Calculated properties

TiWC₂ (space group No. 194), ion: Cu, by: interstitial, directions: 1 / a learned potential (on structures that it relaxed and DFT didn't) / MLIP-predicted Em(Cu_i) 1.85 eV
TiTa₃C₄ (space group No. 139), ion: Cu, by: interstitial / the learned potential PET-MAD (on structures that it relaxed and DFT didn't) / MLIP-predicted Em(Cu_i) 2.35 eV
Ti2WC3 (space group P63/mmc), ion: Cu, by: interstitial, directions: 1 / a learned potential (on structures that it relaxed and DFT didn't) / MLIP-predicted Em(Cu_i) 1.79 eV